1. Al on Ga's site with added F near the interface of amorphous Al2O3 on amorphous InGaZnO4, 2.2 Å into the amorphous InGaZnO4 from interface 1: DFT (r2SCAN) (remark: one site in one model; an unsure charge correction; includes a wider rearrangement of the stack; not checked against measurements) binding energy of F relative to interstitial F at 6.3 Å into the amorphous InGaZnO4, positive for bound, EF at the a-InGaZnO4 CBM 0.30 eV